With r2SCAN meta-GGA, we obtain for As2 Pd1 Sn1 [No. 12] a nearest-neighbour spacing d(As–As) of 2.46 Å, a closest Pd–As contact distance of 2.49 Å and a closest Pd–Sn contact distance of 2.77 Å.

With r2SCAN meta-GGA, we obtain for Al4 Ni1 Ru3 [No. 47] a mean atomic volume of 13 Å³/atom.

With r2SCAN+U, we obtain for Br2 Cl4 In2 U1 [No. 12] a hole effective mass mh* at 17° from the (001) normal of 2.9 m0, an effective mass of holes in the b direction of 7.8 m0 and a hole effective mass mh* at 17° from [100] of 11 m0.

Calculations on Cl12 Hf1 Se2 [No. 43] with r2SCAN+rVV10 yield a conduction-band density-of-states effective mass of 11 m0, a Nc at room temperature of 8.9e+20 per cm³, a splitting between the lowest and second-lowest conduction bands of 0.00 eV, an effective mass (holes) of 7.4 m0, an effective hole mass for density of states calculations of 5.0 m0 and an effective density of states at the valence band edge at room temperature of 2.8e+20 per cm³.